First-principles data

compound & space group & case & functional & energy quantum of the softest of the three localised bromine vibrations with the host held fixed [meV] & energy quantum of the second-highest of the three localised bromine vibrations with the host held fixed [meV] & vibrational quantum hν of Br in a rigid host (stiffest of three modes) [meV] \\
\hline
OsAl & Pm$\bar{3}$m & Br interstitial, most stable position, Br coordination: 2 Al + 4 Os & DFT (r2SCAN) & 33 & 33 & 35 \\